Simulation summary

ZnSnO2 [P4mm] / PBE+D3 / CBM effective mass: 0.51 m_0
ScBi2FeO6 [R3], (0001) in-plane biaxial strain of +2% / PBE+U (remark: doubtful) / CBM effective mass: 4.12 m_0
ordered Ge0.5Si2.5N4 [Pm], (001) in-plane biaxial strain of +0.75% / GFN1-xTB (tight binding) / CBM effective mass: 0.92 m_0
HfGe2Si3N8 [C2], (001) in-plane biaxial strain of -1% / DFT-r2SCAN / CBM effective mass: 0.45 m_0